When NaLuS2 (sodium lutetium sulfide) in R-3m is calculated with r2SCAN meta-GGA, the E_form is -2.11 eV/atom.

When La1 Ni1 P1 in P63/mmc is calculated with r2SCAN meta-GGA, the E_form is -1.28 eV/atom.

When Dy1 Ru1 Si1 in Pnma is calculated with r2SCAN meta-GGA, the E_form is -0.89 eV/atom.

When Mo3 Se4 in R-3 is calculated with r2SCAN+rVV10, the E_form is -0.59 eV/atom.